MgBaSi (space group P4/nmm) | DFT (PBE) | energy of formation: -0.41 eV/atom
Ni2YSi2 (space group I4/mmm) | DFT (r2SCAN) | energy of formation: -0.87 eV/atom
W3B (space group Cmcm), nonmagnetic calculation | DFT (r2SCAN) | energy of formation: -0.18 eV/atom
Rb5H4Cl (space group P4/m) | r²SCAN+rVV10 | energy of formation: -0.65 eV/atom
Ba2P7Cl (space group P21/m) | r²SCAN+rVV10 | energy of formation: -1.00 eV/atom
TiCu3NaSe4 (space group P-43m) | DFT (r2SCAN) | energy of formation: -0.80 eV/atom
SmLu2Pd2 (space group R-3) | DFT (r2SCAN) | energy of formation: -0.71 eV/atom
Pt2CaGe2 (space group P4/nmm) | r²SCAN+rVV10 | energy of formation: -0.82 eV/atom